Relaxed structures from a DFT study of these cases:
- C on O's site with added H near the interface of amorphous HfO2 on amorphous In3GaZn2O8
- C on O's site near the interface of amorphous HfO2 on amorphous In3GaZn2O8

They can include metastable forms and reference structures, such as a clean host or a free molecule. Learned potentials proposed many of the starting structures, and made any amorphous part.

A periodic cell (CGa10Hf40In30O159Zn20, charge -1, net moment 1 μB), relaxed in r2SCAN:
260
Lattice="11 0 0 0 11 0 0 0 26.6804" pbc="T T T"
In 1.65 9.263 0.226
O 4.304 5.71 0.304
O 4.985 0.044 0.513
Ga 0.785 4.088 0.741
O 3.403 8.257 0.67
In 9.57 1.83 0.928
O 10.462 5.398 0.906
Zn 5.011 1.908 1.08
O 0.363 7.784 1.095
O 6.959 5.315 1.427
Zn 6.868 7.411 1.445
O 7.388 9.664 1.443
O 8.815 7.348 1.556
In 9.552 9.401 1.767
O 0.516 2.612 1.901
In 4.791 9.496 1.904
O 0.628 10.221 1.864
In 1.809 0.959 1.989
O 1.891 5.05 1.981
In 3.605 6.499 2.073
Zn 7.162 0.43 2.231
In 8.838 5.267 2.333
O 3.502 2.169 2.391
Ga 0.681 6.459 2.387
O 9.174 0.419 2.467
O 6.371 2.284 2.508
Zn 5.894 4.13 2.462
O 5.314 7.611 2.739
O 9.08 3.2 2.761
O 3.057 10.407 2.893
Zn 2.975 3.801 3.294
O 2.068 7.353 3.255
O 4.547 5.019 3.451
O 5.722 10.707 3.476
O 10.461 5.931 3.655
In 1.465 9.252 3.678
Zn 4.188 0.851 3.784
O 10.203 9.093 3.867
Zn 7.687 2.432 3.99
In 10.928 3.384 3.979
O 0.617 1.269 4.239
O 7.846 5.599 4.237
In 9.867 0.125 4.516
In 5.719 6.572 4.644
In 9.19 7.372 4.669
O 1.798 3.927 4.786
O 7.233 8.095 4.773
O 7.934 0.696 4.946
In 6.573 9.937 5.25
O 3.406 1.352 5.415
O 3.78 6.893 5.633
O 7.017 3.08 5.717
O 9.754 3.661 5.652
O 1.779 9.278 5.727
Ga 8.041 4.642 5.87
In 1.461 1.204 6.215
In 2.562 5.252 6.212
O 4.663 9.706 6.242
O 6.275 5.529 6.355
O 10.597 0.059 6.514
O 9.858 7.938 6.543
Ga 3.292 8.451 6.478
Ga 4.165 0.405 6.814
Zn 5.455 3.583 6.859
In 7.542 1.361 7.036
Zn 0.267 9.19 6.966
O 7.406 10.259 7.118
O 5.464 1.549 7.362
O 3.781 4.227 7.493
O 8.777 5.327 7.455
O 0.969 5.533 7.457
In 10.522 3.986 7.688
O 2.659 0.317 7.839
O 0.8 2.272 7.929
Ga 9.133 7.062 7.954
O 8.994 2.328 8.12
Zn 6.357 6.069 8.173
O 2.807 8.079 8.217
In 10.259 0.588 8.573
O 6.302 4.079 8.756
O 7.524 7.554 8.755
O 0.475 9.779 8.838
Zn 1.45 6.72 8.954
In 6.977 9.664 9.048
O 10.418 7.05 9.282
Zn 5.298 1.221 9.376
Zn 2.069 1.961 9.378
O 7.14 0.814 9.473
In 4.302 4.458 9.546
In 2.588 9.811 9.464
O 4.771 10.287 9.61
O 9.057 9.995 9.726
In 7.962 3.42 9.795
O 10.072 4.296 9.803
O 5.269 6.424 9.825
O 3.954 2.437 9.876
O 2.647 5.649 10.227
Ga 10.515 8.812 10.261
O 10.406 1.204 10.523
O 2.299 0.452 10.738
O 1.403 8.045 10.666
Ga 9.813 5.938 10.803
In 7.014 7.093 11.04
In 3.751 7.245 11.034
O 6.571 9.096 11.11
In 8.386 0.49 11.193
O 1.614 2.964 11.211
O 8.027 5.332 11.199
O 9.203 7.7 11.343
In 10.537 3.038 11.595
Ga 5.079 10.108 11.568
Zn 0.726 0.399 11.808
C 8.285 2.558 11.768
O 3.497 9.128 11.792
In 3.556 1.916 11.927
O 4.069 4.075 12.09
In 2.035 4.799 12.099
O 10.862 9.684 12.079
O 5.422 0.861 12.197
O 10.909 5.305 12.202
O 5.347 6.809 12.539
In 1.439 8.408 12.78
Zn 8.175 4.108 12.945
O 8.035 10.547 13.038
In 9.188 8.773 13.139
O 10.901 1.522 13.17
Ga 5.024 5.124 13.228
O 2.529 6.584 13.265
O 2.698 1.028 13.628
O 5.257 9.863 13.717
O 6.479 4.208 13.801
O 10.788 7.575 13.922
O 1.28 3.967 13.982
O 7.741 7.628 14.029
Zn 5.903 8.05 14.023
Hf 6.445 0.407 14.169
O 9.249 4.7 14.446
Hf 0.057 5.655 14.384
Zn 3.45 10.38 14.379
Zn 9.851 0.771 14.656
Hf 1.251 2.075 14.688
O 2.286 8.803 14.738
O 4.367 5.306 14.985
O 5.283 1.96 15.072
Hf 3.198 6.989 15.331
O 0.568 0.01 15.41
O 8.165 0.45 15.362
Zn 8.318 6.696 15.549
O 10.482 2.466 15.669
Hf 5.884 3.919 15.743
O 4.936 8.005 15.726
O 1.555 5.936 15.877
O 2.53 2.401 16.244
O 5.945 10.788 16.195
O 10.061 5.997 16.292
O 7.558 2.825 16.35
Hf 9.312 3.906 16.422
O 6.999 5.46 16.405
O 3.226 10.712 16.369
Hf 1.413 9.764 16.653
Hf 4.422 1.256 16.813
O 7.688 7.965 17.042
Hf 7.874 0.926 17.282
O 2.58 7.832 17.329
O 10.884 8.309 17.34
Hf 5.886 8.979 17.271
O 4.731 3.448 17.355
O 0.187 4.127 17.606
O 9.591 10.695 17.635
Hf 0.664 6.418 17.668
Hf 2.057 3.31 17.934
O 8.68 4.649 18.223
O 6.014 1.316 18.285
O 9.269 2.06 18.298
Hf 9.119 8.824 18.303
Hf 7.116 6.022 18.362
O 5.353 7.338 18.416
O 7.325 10.078 18.509
O 1.421 10.631 18.502
O 3.428 1.881 18.681
O 2.24 5.195 18.731
O 4.667 9.816 18.766
O 0.923 2.104 19.082
Hf 3.547 8.085 19.197
Hf 10.544 0.532 19.27
Hf 5.254 3 19.424
Hf 10.098 3.667 19.435
O 6.116 4.767 19.43
O 10.706 5.87 19.519
O 8.388 7.202 19.475
O 1.488 7.72 19.753
O 10.161 9.432 19.922
Hf 2.646 0.576 20.073
Hf 6.257 10.993 20.147
O 6.832 2.265 20.505
Hf 1.552 5.78 20.636
O 3.707 6.654 20.623
O 9.931 1.942 20.731
O 8.756 4.473 20.749
O 4.59 1.065 20.759
O 2.988 9.601 20.756
O 0.776 0.122 21.005
O 0.563 3.994 21.012
O 4.314 3.72 21.111
Hf 9.309 6.354 21.15
O 7.994 10.877 21.061
Hf 0.739 9.05 21.232
O 2.352 1.933 21.634
O 5.843 9.602 21.66
Hf 7.476 3.457 21.95
O 0.117 6.976 21.899
Hf 0.411 2.137 22.064
O 8.016 7.622 22.064
Hf 4.425 5.534 22.182
O 6.432 5.182 22.385
O 2.301 5.673 22.51
Hf 7.971 9.581 22.531
Hf 4.037 9.211 22.631
Hf 4.126 2.198 22.651
O 10.097 9.394 22.729
O 2.002 8.582 22.841
O 8.887 5.413 23.068
O 4.015 0.131 23.159
O 6.159 2.342 23.212
O 4.829 7.356 23.249
O 8.808 2.662 23.288
O 4.045 4.098 23.597
O 0.586 0.666 23.695
O 0.388 3.247 23.791
Hf 7.26 6.603 23.787
Hf 1.35 6.892 23.808
O 8.501 10.928 24.174
O 7.205 8.625 24.283
Hf 9.68 4.232 24.543
O 3.184 1.949 24.6
Hf 10.403 10.238 24.583
Hf 7.466 1.725 24.684
O 3.816 9.221 24.817
O 6.063 0.205 24.909
O 10.937 5.911 24.906
O 5.767 5.813 25.001
O 2.795 6.306 25.03
O 0.531 8.518 25.194
Hf 4.06 0.175 25.267
Hf 1.101 1.893 25.266
O 8.022 3.511 25.525
O 8.403 6.226 25.474
Hf 3.807 4.279 25.568
Hf 4.48 7.368 25.564
Hf 7.229 9.878 26.036
O 10.745 0.567 26.133
O 10.56 3.128 26.187
O 9.236 9.147 26.166
O 5.275 3.133 26.311
O 2.108 3.519 26.284
Zn 6.72 4.692 26.307
Hf 10.003 7.124 26.324
O 2.303 0.32 26.476
O 7.873 0.953 26.624
O 5.972 8.31 26.602

A periodic cell (CGa10Hf40In30O159Zn20, charge -1, net moment 1 μB), relaxed in r2SCAN:
260
Lattice="11 0 0 0 11 0 0 0 26.6804" pbc="T T T"
In 1.644 9.255 0.223
O 4.279 5.716 0.308
O 4.973 0.042 0.51
O 3.402 8.259 0.678
Ga 0.768 4.078 0.757
In 9.567 1.816 0.932
O 10.443 5.386 0.896
Zn 4.983 1.906 1.084
O 0.368 7.763 1.091
O 6.942 5.309 1.421
Zn 6.851 7.396 1.43
O 7.362 9.661 1.437
O 8.802 7.342 1.531
In 9.525 9.397 1.763
O 0.601 10.227 1.837
O 0.49 2.594 1.895
In 4.787 9.504 1.921
In 1.805 0.965 1.969
O 1.879 5.05 1.985
In 3.595 6.504 2.092
Zn 7.137 0.418 2.235
In 8.823 5.267 2.327
O 3.491 2.178 2.405
Ga 0.668 6.449 2.404
O 9.146 0.416 2.472
O 6.368 2.284 2.471
Zn 5.864 4.13 2.46
O 5.323 7.614 2.742
O 9.076 3.207 2.778
O 3.045 10.419 2.884
Zn 2.949 3.804 3.316
O 2.046 7.36 3.272
O 4.531 5.021 3.46
O 5.708 10.711 3.503
In 1.43 9.269 3.639
O 10.442 5.907 3.669
Zn 4.162 0.856 3.801
Zn 7.668 2.432 3.943
O 10.175 9.08 3.856
In 10.889 3.381 4.029
O 7.827 5.612 4.238
O 0.603 1.274 4.263
In 9.863 0.112 4.513
In 5.711 6.573 4.659
In 9.183 7.373 4.692
O 1.759 3.953 4.797
O 7.915 0.685 4.943
O 7.222 8.092 4.899
In 6.569 9.949 5.299
O 3.411 1.415 5.445
O 3.759 6.919 5.582
O 6.939 3.104 5.656
O 9.672 3.546 5.731
O 1.767 9.437 5.685
Ga 8.014 4.651 5.86
In 1.427 1.15 6.229
In 2.531 5.283 6.209
O 4.656 9.757 6.259
O 6.269 5.528 6.39
Ga 3.266 8.505 6.361
O 10.515 0.072 6.558
O 9.899 7.941 6.561
Ga 4.189 0.469 6.813
In 7.573 1.464 6.905
Zn 5.431 3.631 6.855
Zn 0.277 9.224 6.958
O 7.285 10.395 7.259
O 8.788 5.342 7.426
O 5.507 1.569 7.48
O 3.762 4.249 7.485
O 0.951 5.492 7.499
In 10.47 3.973 7.749
O 2.688 0.358 7.865
O 0.673 2.202 7.98
Ga 9.217 7.034 7.965
O 2.724 8.118 8.057
Zn 6.422 6.042 8.221
O 8.776 2.239 8.357
In 10.161 0.589 8.642
O 6.302 4.085 8.816
O 7.596 7.505 8.784
Zn 1.563 6.699 8.947
O 0.418 9.771 8.866
In 6.898 9.505 9.063
Zn 2.045 1.956 9.328
O 10.514 7.05 9.331
Zn 5.229 1.179 9.369
In 2.562 9.779 9.39
In 4.312 4.472 9.531
O 8.927 9.951 9.628
O 4.826 10.248 9.68
O 9.946 4.278 9.816
O 3.891 2.453 9.854
O 5.315 6.493 9.878
In 7.851 3.402 10.038
O 2.687 5.588 10.223
Ga 10.372 8.778 10.161
O 6.997 0.955 10.452
O 1.927 8.051 10.603
O 2.308 0.421 10.691
O 10.166 1.075 10.678
Ga 9.807 5.884 10.84
In 3.803 7.255 11.138
O 1.444 2.92 11.219
In 7.032 7.061 11.169
O 6.641 9.125 11.209
O 7.989 5.244 11.292
O 9.149 7.644 11.337
C 6.61 1.751 11.55
Ga 5.131 10.138 11.638
In 8.642 10.861 11.594
Zn 0.735 0.322 11.745
In 10.35 2.912 11.782
O 0.061 9.492 11.791
In 3.354 1.992 11.885
O 5.339 1.125 12.044
In 1.963 4.788 12.049
O 3.992 4.07 12.144
O 0.014 5.594 12.217
O 3.664 9.174 12.215
O 7.469 1.449 12.627
O 5.371 6.779 12.603
In 1.518 8.359 12.761
Zn 8.248 4.006 12.933
O 10.946 1.29 13.222
Ga 5.063 5.057 13.227
In 9.258 8.765 13.206
O 2.564 6.558 13.289
O 2.744 1.033 13.634
O 5.536 10.115 13.694
O 6.501 4.074 13.785
O 7.74 7.542 13.947
O 1.205 3.932 13.959
O 10.845 7.654 14.003
Zn 5.955 8.17 13.996
Hf 6.426 0.749 14.348
Zn 3.505 10.32 14.273
Hf 0.073 5.688 14.378
O 9.261 4.718 14.462
Hf 1.255 2.042 14.695
Zn 9.951 0.576 14.774
O 2.314 8.787 14.759
O 4.42 5.312 14.993
O 5.1 2.033 15.132
O 8.18 0.302 15.252
Hf 3.228 6.995 15.323
O 0.666 0.004 15.495
Zn 8.313 6.683 15.519
O 10.445 2.399 15.641
O 4.957 8.105 15.659
Hf 5.85 3.953 15.77
O 1.577 5.939 15.864
O 7.537 2.719 16.213
O 2.506 2.38 16.276
O 10.062 5.999 16.302
O 3.311 10.675 16.34
O 5.993 10.923 16.292
Hf 9.304 3.868 16.385
O 7.012 5.443 16.398
Hf 1.509 9.723 16.683
Hf 4.388 1.254 16.905
O 7.689 7.981 17.002
Hf 7.872 0.872 17.262
O 2.633 7.823 17.332
O 10.922 8.302 17.345
Hf 5.886 9.007 17.264
O 4.747 3.469 17.399
O 0.169 4.097 17.576
O 9.598 10.683 17.592
Hf 0.657 6.396 17.655
Hf 2.034 3.301 17.954
O 8.649 4.599 18.183
O 6.049 1.351 18.343
O 9.23 2.031 18.29
Hf 9.141 8.807 18.269
Hf 7.122 6.026 18.357
O 5.371 7.364 18.383
O 7.34 10.077 18.502
O 1.473 10.614 18.519
O 3.425 1.893 18.72
O 2.221 5.191 18.719
O 4.678 9.84 18.765
O 0.899 2.086 19.067
Hf 3.555 8.092 19.215
Hf 10.541 0.517 19.262
Hf 10.071 3.647 19.418
O 6.112 4.81 19.449
O 8.399 7.197 19.448
Hf 5.271 3.03 19.463
O 10.694 5.86 19.493
O 1.497 7.72 19.756
O 10.162 9.435 19.893
Hf 2.654 0.565 20.104
Hf 6.269 0.017 20.157
O 6.836 2.304 20.552
Hf 1.541 5.774 20.627
O 3.719 6.645 20.605
O 9.928 1.929 20.714
O 8.738 4.47 20.715
O 4.598 1.072 20.781
O 3.008 9.597 20.765
O 0.772 0.114 21
O 0.548 3.987 20.989
O 4.288 3.73 21.118
Hf 9.302 6.341 21.141
O 8.005 10.88 21.055
Hf 0.727 9.044 21.235
O 2.342 1.932 21.645
O 5.851 9.609 21.667
O 0.106 6.965 21.882
Hf 7.496 3.486 21.995
Hf 0.397 2.135 22.067
O 8.017 7.607 22.053
Hf 4.412 5.541 22.192
O 6.415 5.189 22.394
O 2.29 5.677 22.495
Hf 7.966 9.57 22.52
Hf 4.039 9.215 22.643
Hf 4.125 2.207 22.666
O 10.102 9.383 22.709
O 1.997 8.58 22.832
O 8.862 5.367 23.041
O 4.008 0.135 23.163
O 6.158 2.357 23.227
O 4.82 7.359 23.248
O 8.831 2.639 23.294
O 4.032 4.105 23.604
O 0.575 0.666 23.681
O 0.392 3.253 23.783
Hf 7.25 6.597 23.792
Hf 1.342 6.891 23.807
O 8.499 10.911 24.154
O 7.207 8.618 24.267
O 3.178 1.953 24.601
Hf 9.676 4.23 24.555
Hf 10.399 10.232 24.576
Hf 7.471 1.708 24.681
O 3.805 9.221 24.821
O 6.059 0.196 24.9
O 10.93 5.908 24.892
O 5.76 5.818 25.008
O 2.784 6.303 25.019
O 0.525 8.511 25.187
Hf 4.053 0.176 25.273
Hf 1.09 1.891 25.261
O 8.413 6.211 25.449
O 7.999 3.51 25.504
Hf 3.782 4.28 25.577
Hf 4.467 7.365 25.579
Hf 7.223 9.87 26.028
O 10.734 0.558 26.113
O 10.544 3.117 26.176
O 9.228 9.14 26.155
O 5.247 3.135 26.317
O 2.087 3.514 26.287
Zn 6.694 4.668 26.309
Hf 10.001 7.12 26.324
O 2.291 0.32 26.463
O 7.878 0.939 26.605
O 5.977 8.299 26.578

A periodic cell (CGa10Hf40In30O159Zn20, charge -2), relaxed in r2SCAN:
260
Lattice="11 0 0 0 11 0 0 0 26.6804" pbc="T T T"
In 1.645 9.271 0.228
O 4.302 5.72 0.306
O 4.978 0.06 0.515
Ga 0.775 4.105 0.738
O 3.396 8.262 0.665
In 9.562 1.841 0.94
O 10.452 5.413 0.906
Zn 5.002 1.92 1.082
O 0.351 7.802 1.102
O 6.957 5.328 1.418
Zn 6.859 7.419 1.439
O 7.373 9.676 1.44
O 8.804 7.362 1.549
In 9.53 9.418 1.773
O 0.602 10.245 1.848
O 0.5 2.634 1.897
In 4.792 9.502 1.894
In 1.791 0.982 1.978
O 1.882 5.069 1.972
In 3.599 6.509 2.075
Zn 7.152 0.447 2.228
In 8.828 5.288 2.335
O 3.485 2.191 2.375
Zn 5.891 4.138 2.442
Ga 0.674 6.474 2.387
O 9.152 0.432 2.482
O 6.353 2.292 2.528
O 5.31 7.619 2.728
O 9.056 3.218 2.763
O 3.045 10.421 2.848
O 2.059 7.379 3.237
Zn 2.97 3.82 3.294
O 4.55 5.022 3.432
O 5.715 10.716 3.468
In 1.44 9.279 3.635
Zn 4.184 0.861 3.747
O 10.448 5.954 3.652
O 10.179 9.112 3.87
Zn 7.671 2.454 4.015
In 10.901 3.418 3.978
O 0.555 1.302 4.218
O 7.83 5.621 4.234
In 9.838 0.134 4.548
In 5.721 6.583 4.638
In 9.173 7.39 4.681
O 7.223 8.129 4.747
O 1.778 3.961 4.762
O 7.914 0.728 4.976
O 3.336 1.331 5.349
In 6.57 9.967 5.256
O 9.726 3.725 5.646
O 3.769 6.866 5.557
O 7.01 3.11 5.748
O 1.77 9.299 5.662
Ga 8.029 4.68 5.889
In 1.407 1.315 6.18
In 2.519 5.253 6.242
O 4.641 9.709 6.195
O 6.301 5.584 6.37
Ga 3.278 8.429 6.37
O 10.618 0.075 6.537
O 9.838 7.949 6.554
Ga 4.067 0.385 6.746
Zn 5.445 3.617 6.853
Zn 0.302 9.163 6.926
In 7.479 1.388 7.097
O 7.427 10.263 7.124
O 5.376 1.537 7.27
O 0.918 5.7 7.413
O 3.816 4.313 7.495
O 8.764 5.344 7.499
O 1.038 2.631 7.694
In 10.544 4.059 7.67
O 2.579 0.345 7.829
Ga 9.181 7.065 7.994
O 9.031 2.28 8.135
O 2.742 8.098 8.073
Zn 6.379 6.078 8.205
In 10.117 0.478 8.583
O 6.308 4.066 8.756
O 7.561 7.587 8.77
O 0.352 9.64 8.833
Zn 1.502 6.744 8.981
In 6.875 9.64 9.02
Zn 5.109 1.151 9.253
Zn 1.953 2.027 9.337
O 6.962 0.816 9.382
O 10.442 7.099 9.375
In 2.491 9.795 9.353
O 4.702 10.152 9.507
In 4.319 4.434 9.567
O 3.858 2.408 9.84
In 8.005 3.5 9.819
O 10.174 4.324 9.773
O 5.294 6.441 9.834
O 8.948 10.156 9.832
O 0.288 1.168 10.085
O 2.666 5.583 10.226
Ga 10.3 8.869 10.261
O 1.833 8.069 10.62
Ga 9.843 5.908 10.833
O 2.725 0.132 11.009
O 8.055 5.348 11.146
In 7.026 7.132 11.081
In 3.785 7.232 11.065
O 6.495 9.164 11.114
In 7.89 0.537 11.271
O 1.693 2.903 11.332
In 10.604 2.731 11.406
O 9.123 7.743 11.368
Ga 4.872 10.122 11.472
C 8.507 2.51 11.653
Zn 0.961 0.251 11.764
In 3.632 1.913 11.95
O 10.955 9.57 11.945
O 5.527 0.783 12.138
O 4.124 4.059 12.068
In 2.034 4.773 12.108
O 0.005 5.504 12.21
O 3.699 8.941 12.275
O 5.416 6.75 12.554
In 1.526 8.365 12.776
Zn 8.186 3.915 12.934
O 0.044 1.29 13.123
O 8.1 10.561 13.108
Ga 5.076 5.078 13.237
In 9.239 8.794 13.177
O 2.521 6.524 13.326
O 2.827 1.06 13.704
O 6.51 4.149 13.832
O 5.359 9.912 13.944
O 1.248 3.948 13.99
O 10.829 7.646 13.973
O 7.752 7.658 14.034
Zn 5.892 8.064 13.996
Hf 6.507 0.407 14.275
Hf 0.07 5.67 14.345
O 9.264 4.689 14.405
Zn 3.486 10.33 14.366
Zn 9.881 0.7 14.593
Hf 1.269 2.043 14.65
O 2.296 8.774 14.802
O 4.388 5.266 14.986
O 5.289 1.942 15.109
Hf 3.218 6.957 15.347
O 8.24 0.371 15.427
Zn 8.312 6.676 15.521
O 0.603 10.995 15.46
O 10.456 2.427 15.591
Hf 5.891 3.895 15.759
O 4.963 7.962 15.751
O 1.564 5.911 15.88
O 2.518 2.356 16.255
O 10.062 5.984 16.274
O 6.021 10.837 16.319
O 7.578 2.789 16.35
Hf 9.332 3.881 16.373
O 7.011 5.442 16.403
O 3.278 10.669 16.41
Hf 1.454 9.74 16.661
Hf 4.431 1.237 16.845
O 7.704 7.948 17.057
Hf 7.89 0.895 17.315
Hf 5.904 8.96 17.28
O 4.723 3.438 17.375
O 2.602 7.786 17.364
O 10.904 8.287 17.363
O 0.189 4.09 17.583
Hf 0.661 6.388 17.644
O 9.61 10.671 17.673
Hf 2.065 3.285 17.928
O 8.695 4.622 18.201
O 6.028 1.322 18.344
O 9.29 2.034 18.32
Hf 9.138 8.803 18.316
Hf 7.142 6.002 18.356
O 5.379 7.332 18.442
O 1.443 10.61 18.538
O 7.345 10.052 18.552
O 3.434 1.87 18.703
O 2.232 5.17 18.736
O 4.689 9.802 18.797
O 0.933 2.095 19.099
Hf 3.565 8.074 19.206
Hf 10.562 0.516 19.285
Hf 5.26 3 19.439
Hf 10.101 3.651 19.422
O 6.128 4.761 19.428
O 10.715 5.86 19.515
O 8.401 7.181 19.484
O 1.507 7.718 19.793
O 10.165 9.411 19.952
Hf 2.652 0.567 20.09
Hf 6.26 10.987 20.159
O 6.835 2.28 20.541
Hf 1.557 5.77 20.628
O 3.718 6.63 20.619
O 9.937 1.933 20.743
O 8.761 4.467 20.74
O 4.596 1.062 20.783
O 3.002 9.597 20.782
O 0.785 0.117 21.029
O 0.556 3.991 21.024
O 4.312 3.721 21.124
Hf 9.318 6.344 21.147
O 7.993 10.886 21.087
Hf 0.751 9.042 21.241
O 2.357 1.936 21.648
O 5.85 9.595 21.684
O 0.116 6.97 21.911
Hf 7.489 3.471 21.966
Hf 0.414 2.142 22.067
O 8.031 7.618 22.072
Hf 4.423 5.534 22.187
O 6.43 5.192 22.387
O 2.3 5.672 22.511
Hf 7.978 9.579 22.539
Hf 4.041 9.219 22.641
Hf 4.131 2.203 22.658
O 10.098 9.393 22.75
O 2.004 8.581 22.862
O 8.877 5.394 23.066
O 4.014 0.138 23.171
O 6.162 2.36 23.234
O 8.817 2.655 23.302
O 4.821 7.359 23.258
O 4.043 4.102 23.607
O 0.586 0.67 23.707
O 0.391 3.254 23.799
Hf 7.26 6.606 23.785
Hf 1.347 6.888 23.803
O 8.496 10.928 24.189
O 7.2 8.626 24.287
Hf 9.682 4.235 24.548
O 3.184 1.959 24.611
Hf 10.403 10.244 24.591
Hf 7.468 1.731 24.689
O 3.812 9.23 24.828
O 6.06 0.213 24.913
O 10.933 5.916 24.91
O 5.766 5.821 25.002
O 2.791 6.304 25.033
O 0.524 8.522 25.204
Hf 4.056 0.184 25.273
Hf 1.096 1.901 25.271
O 8.02 3.519 25.53
O 8.403 6.238 25.469
Hf 3.799 4.287 25.573
Hf 4.474 7.372 25.562
Hf 7.225 9.885 26.032
O 10.734 0.583 26.141
O 10.553 3.139 26.191
O 9.231 9.159 26.172
O 5.273 3.149 26.322
O 2.102 3.526 26.29
Zn 6.716 4.699 26.301
Hf 10 7.137 26.325
O 2.293 0.327 26.474
O 7.864 0.965 26.635
O 5.963 8.322 26.6
